First-principles data

Compound & Space group & Theory & Result \\
\hline
LaY$_{5}$Al$_{3}$ & #189 & r²SCAN & N(E$_{F}$) 0.81 per eV per atom \\
Pd$_{4}$PtAu$_{7}$ & #164 & r²SCAN & Bader volume averaged over Pd sites 15.4 Å3; Bader volume averaged over Pt sites 16.8 Å3; Bader volume averaged over Au sites 16.9 Å3 \\